{"compound": "PrAu₂Cd", "space_group": "#225", "system": "+0.75% biaxial strain parallel to (001)", "method": "GGA-PBEsol", "remark": "not the ground state", "density [g/cm³]": 12.56, "mean distance to the nearest neighbour [Å]": 3.029, "shortest distance from Au to its first shell of neighbours [Å]": 3.029, "longest distance from Au to its first shell of neighbours [Å]": 3.029, "strain normal to the (001) plane [%]": -0.987}
{"compound": "CrFeCu₄Ge₂", "space_group": "#166", "method": "GGA-PBEsol", "density [g/cm³]": 8.309, "mean distance to the nearest neighbour [Å]": 2.509, "lattice constant a [Å]": 4.157, "lattice constant c [Å]": 20.32, "mean distance from the Cu site to its first shell of neighbours [Å]": 2.643}
{"compound": "PbGe₇", "space_group": "#156", "method": "GGA-PBEsol", "density [g/cm³]": 5.992, "mean distance to the nearest neighbour [Å]": 2.493, "lattice constant a [Å]": 4.098, "lattice constant c [Å]": 13.64, "mean distance from the Pb site to its 4 nearest neighbours [Å]": 2.654}
{"compound": "LiNi₆P₄", "space_group": "#187", "method": "GGA-PBE", "density [g/cm³]": 6.147, "mean distance to the nearest neighbour [Å]": 2.286, "lattice constant a [Å]": 6.651, "lattice constant c [Å]": 3.406, "mean distance from the Ni site to its first shell of neighbours [Å]": 2.446}
{"compound": "TaVC", "space_group": "#156", "method": "GGA-PBE", "density [g/cm³]": 10.77, "mean distance to the nearest neighbour [Å]": 2.106, "lattice constant a [Å]": 3.028, "lattice constant c [Å]": 23.69, "mean distance from the V site to its 3 nearest neighbours [Å]": 2.060}
{"compound": "zinc-blende GaP", "space_group": "F-43m", "method": "GGA-PBE", "density [g/cm³]": 4.001, "mean distance to the nearest neighbour [Å]": 2.385, "lattice constant a [Å]": 5.509, "mean distance from the P site to its 4 nearest neighbours [Å]": 2.385, "lab value": "density 4.1297 g/cm³ (single crystal, 300 K), a = 5.451 Å (cubic, 300 K)"}
{"compound": "In4Sb3N", "space_group": "P-43m", "method": "GGA-PBE", "density [g/cm³]": 5.754, "mean distance to the nearest neighbour [Å]": 2.503, "lattice constant a [Å]": 6.232, "mean distance from the N site to its 4 nearest neighbours [Å]": 2.289}
{"compound": "MgSnSeTe", "space_group": "#46", "method": "r²SCAN", "density [g/cm³]": 5.070, "mean distance to the nearest neighbour [Å]": 2.768, "lattice constant a [Å]": 7.032, "lattice constant b [Å]": 7.756, "lattice constant c [Å]": 8.398, "mean distance from the Mg site to its 4 nearest neighbours [Å]": 2.739}